{"formula": "Ca3HfN6Zr2", "sg": "No. 12", "xc": "PBEsol", "m_h* (harmonic average over directions) [m_e]": 0.390, "arithmetic mean of the Voigt and Reuss shear moduli [GPa]": 134.6, "aggregate Young's modulus Y (VRH) [GPa]": 322.1, "ω_max(Γ) of the simulation cell [cm^-1]": 608.3, "ΔE_mix vs. R-3m CaHfN2 and R-3m CaZrN2 [meV atom⁻¹]": 0.623, "Poisson's ratio ν_H in the Hill approximation": 0.196}
{"formula": "B2HfRu2", "sg": "No. 139", "case": "at p = 12 GPa", "xc": "PET-MAD-S 1.6 (machine-learned potential)", "remark": "without LO-TO splitting", "highest optical phonon frequency at Γ [cm^-1]": 544}
{"formula": "CuTa", "sg": "No. 187", "xc": "r2SCAN", "atomic volume [Å^3/atom]": 15.2}
{"formula": "Cs2I6Po", "sg": "No. 87", "xc": "HSE06", "calculated E_g (direct) [eV]": 2.485}
{"formula": "Ni2O7PV", "sg": "No. 8", "xc": "PBEsol", "lowest Γ-point phonon frequency excluding acoustic modes (imaginary reported as negative) [cm^-1]": 131.1}
{"formula": "Cu2InLaO4", "sg": "No. 164", "xc": "SevenNet-l3i5+D3(BJ) (machine-learned potential)", "lowest Γ-point phonon frequency excluding acoustic modes (imaginary reported as negative) [cm^-1]": 27.68}
{"formula": "Mg2SeTe", "sg": "P3m1", "case": "at 6 GPa", "xc": "revPBE0", "calculated band-gap energy [eV]": 3.65}
{"formula": "Ag2Cu2LaLuZn6", "sg": "No. 44", "case": "under biaxial strain of +0.8% in the (010) plane", "xc": "PBEsol", "remark": "without LO-TO splitting", "highest optical phonon frequency at Γ [cm^-1]": 239}